Calculated properties

P on Si's site near the interface of HfO2/SiO2 on Si(001), in the silicon, 2.1 Å away from interface 1 with SiO₂, top (001) face | HISS (remark: one site in one model; shallow levels aren't counted; includes a wider rearrangement of the stack) | stable charge state q for E_F = E_V (Si): 1 e | stable charge state at the Si CBM: 0.00 e
interstitially incorporated Cu close to where the SiO₂ film meets the Si(001) substrate in model 2, 2.7 Å into the Si from interface 1, bonded to 1 O + 6 Si at charge +1, bonded to 1 O + 1 Si at charge -1 | TASK (remark: one site in one model; shallow levels aren't counted; includes a wider rearrangement of the stack; its depth differs with its charge) | stable charge state q for E_F = E_V (Si): 1 e | stable charge state at the Si CBM: -1 e
Au_Si near the Si₄O₅N₂/Si(001) interface, in the silicon, 3.4 Å away from interface 1 | HISS (remark: one site in one model; shallow levels aren't counted) | stable charge state q for E_F = E_V (Si): 1 e | stable charge state at the Si CBM: -1 e